r2SCAN meta-GGA run on Ta2W3Si10 (space group C2/m), (15-1) surface finished: specific surface energy = 2.0 J/m^2